Simulation summary

According to PBE, Lu₃Sc₅S (P6̄2m) has a theoretical band gap of 0.00 eV.

At the PBE level, Cu2WS2Se2 (Fmm2) shows a theoretical smallest direct gap of 1.381 eV.